Simulation summary

Formula & Symmetry & System & Functional & Remark & Result \\
\hline
corundum-type gallium oxide & - & point defect H_O, defect charge +1, concentration 1e20 cm⁻³, carrier-phonon scattering not included & r²SCAN + T-matrix and Boltzmann transport & this method missed its lab check on dopants that give free carriers; the defect's scattering is probably a little low & average defect scattering rate of 1.5 THz phonons from the force-constant difference alone 0.72 ns⁻¹; average defect scattering rate of 2 THz phonons from the force-constant difference alone 2.7 ns⁻¹; average defect scattering rate of 3 THz phonons from the force-constant difference alone 26 ns⁻¹; average defect scattering rate of 4 THz phonons from the force-constant difference alone 50 ns⁻¹; average defect scattering rate of 6 THz phonons from the force-constant difference alone 61 ns⁻¹; average defect scattering rate of 8 THz phonons from the force-constant difference alone 52 ns⁻¹ \\
indium gallium zinc oxide & #160 & point defect Mg_Ga, ordered host, 1×10²⁰ defects per cm³ in charge state -1, excluding free-carrier scattering & HSE06 (partly with r²SCAN force constants) + T-matrix and Boltzmann transport & the same calculation in r2SCAN missed its lab check on dopants that give free carriers; the defect's scattering is probably a little low; the real, disordered material conducts heat much less well & average defect scattering rate of 0.5 THz phonons from the force-constant difference alone 0.0033 ns⁻¹; average defect scattering rate of 1 THz phonons from the force-constant difference alone 0.045 ns⁻¹; average defect scattering rate of 1.5 THz phonons from the force-constant difference alone 0.20 ns⁻¹; average defect scattering rate of 2 THz phonons from the force-constant difference alone 0.71 ns⁻¹; average defect scattering rate of 3 THz phonons from the force-constant difference alone 22 ns⁻¹; average defect scattering rate of 4 THz phonons from the force-constant difference alone 9.6 ns⁻¹ \\
4H-CSi & P6$_3$mc & Er-for-C substitution, 4H polytype, Er displaced from the quasi-cubic C site into a vacancy-interstitial-like configuration, q = +3, defect density 1e20 cm^-3, without phonon-carrier scattering & PBEsol (partly with r²SCAN force constants) + T-matrix and Boltzmann transport & the same calculation in r2SCAN missed its lab check on dopants that give free carriers; the defect's scattering is probably a little low; from a small supercell, whose images affect the defect strongly; sensitive to a small gap between the defect's levels & average defect scattering rate of 2 THz phonons from the force-constant difference alone 0.79 ns⁻¹; average defect scattering rate of 3 THz phonons from the force-constant difference alone 5.8 ns⁻¹; average defect scattering rate of 4 THz phonons from the force-constant difference alone 110 ns⁻¹; average defect scattering rate of 6 THz phonons from the force-constant difference alone 180 ns⁻¹; average defect scattering rate of 8 THz phonons from the force-constant difference alone 230 ns⁻¹; average defect scattering rate of 12 THz phonons from the force-constant difference alone 240 ns⁻¹ \\
germanium-I & - & point defect Cd_Ge, defect charge -2, concentration 1e20 cm⁻³, carrier-phonon scattering not included & r²SCAN + T-matrix and Boltzmann transport & this method missed its lab check on dopants that give free carriers & average defect scattering rate of 0.5 THz phonons from the force-constant difference alone 0.050 ns⁻¹; average defect scattering rate of 1 THz phonons from the force-constant difference alone 0.98 ns⁻¹; average defect scattering rate of 1.5 THz phonons from the force-constant difference alone 12 ns⁻¹; average defect scattering rate of 2 THz phonons from the force-constant difference alone 130 ns⁻¹; average defect scattering rate of 3 THz phonons from the force-constant difference alone 56 ns⁻¹; average defect scattering rate of 4 THz phonons from the force-constant difference alone 8.1 ns⁻¹ \\
monoclinic hafnium oxide & - & point defect P_Hf, 1×10²⁰ cm⁻³ defects in the +1 charge state, P displaced from the lattice site on relaxation, without phonon–carrier scattering & HSE06 (partly with r²SCAN force constants) + T-matrix and Boltzmann transport & the same calculation in r2SCAN missed its lab check on dopants that give free carriers; the defect's scattering is probably a little low; the host's anharmonic force constants fit less well than usual & average defect scattering rate of 1.5 THz phonons from the force-constant difference alone 29 ns⁻¹; average defect scattering rate of 2 THz phonons from the force-constant difference alone 110 ns⁻¹; average defect scattering rate of 3 THz phonons from the force-constant difference alone 130 ns⁻¹; average defect scattering rate of 4 THz phonons from the force-constant difference alone 120 ns⁻¹; average defect scattering rate of 6 THz phonons from the force-constant difference alone 130 ns⁻¹; average defect scattering rate of 8 THz phonons from the force-constant difference alone 180 ns⁻¹ \\
bixbyite indium oxide & - & point defect C_O, q = -1, S = 1/2, n_def = 1 × 10²⁰ cm⁻³, no scattering by free electrons or holes & r²SCAN + T-matrix and Boltzmann transport & this method missed its lab check on dopants that give free carriers; the defect's scattering is probably a little low; leaves out scattering by the defect's spin or reorientation; the change in the bonds probably reaches beyond the atoms calculated & average defect scattering rate of 0.5 THz phonons from the force-constant difference alone 0.029 ns⁻¹; average defect scattering rate of 1 THz phonons from the force-constant difference alone 0.47 ns⁻¹; average defect scattering rate of 1.5 THz phonons from the force-constant difference alone 2.7 ns⁻¹; average defect scattering rate of 2 THz phonons from the force-constant difference alone 10 ns⁻¹; average defect scattering rate of 3 THz phonons from the force-constant difference alone 39 ns⁻¹; average defect scattering rate of 4 THz phonons from the force-constant difference alone 41 ns⁻¹ \\
wurtzite zinc oxide & #186 & point defect As_O, defect charge -1, concentration 1e20 cm⁻³, carrier-phonon scattering not included & HSE06 (partly with r²SCAN force constants) + T-matrix and Boltzmann transport & the same calculation in r2SCAN missed its lab check on dopants that give free carriers; the defect's scattering is probably a little low & average defect scattering rate of 1.5 THz phonons from the force-constant difference alone 5.4 ns⁻¹; average defect scattering rate of 2 THz phonons from the force-constant difference alone 31 ns⁻¹; average defect scattering rate of 3 THz phonons from the force-constant difference alone 63 ns⁻¹; average defect scattering rate of 4 THz phonons from the force-constant difference alone 64 ns⁻¹ \\
diamond cubic silicon & - & point defect Y_Si, 1×10²⁰ cm⁻³ defects in the +1 charge state, Y displaced from the lattice site on relaxation, without phonon–carrier scattering & r²SCAN + T-matrix and Boltzmann transport & this method missed its lab check on dopants that give free carriers; rough, as its electronic state depends on the k-points; sensitive to a small gap between the defect's levels & average defect scattering rate of 1 THz phonons from the force-constant difference alone 0.37 ns⁻¹; average defect scattering rate of 1.5 THz phonons from the force-constant difference alone 2.1 ns⁻¹; average defect scattering rate of 2 THz phonons from the force-constant difference alone 10 ns⁻¹; average defect scattering rate of 3 THz phonons from the force-constant difference alone 73 ns⁻¹; average defect scattering rate of 4 THz phonons from the force-constant difference alone 200 ns⁻¹; average defect scattering rate of 6 THz phonons from the force-constant difference alone 140 ns⁻¹ \\